## chlorinated monoclinic HfO2(-111) bearing 2.3 terminal Cl/nm² and 6.9 μ-Cl/nm², recoil ejection of HfCl from the surface, kick away from the surface along its normal, on HfCl as a whole incl. bridging ligands, 6 Hf-O, 1 Hf-Cl and 1 Cl-Hf anchoring bonds, Hf 2.88 Å below the topmost atom, 1.31 nm² cell, 0 K
r²SCAN results
remark: not checked against measurements
rigid separation energy of neutral HfCl from the surface (no atoms relaxed): 20.71 eV